Computed values

amorphous phase of Ta2O5, reaction Ta-O + H2 → Ta-H + H-O of one molecule with one Ta-O bond, one typical site, d(Ta–O) = 2.02 Å, ∠Ta–O–Ta = 167°, attacked Ta coordination 6 O, leaving O coordination 2 Ta, molecule not yet present by r2SCAN+rVV10 (remark: a learned potential made the glass) => partial charge of the attacked tantalum from Bader analysis 2.99 e, net Bader charge on the departing O -1.13 e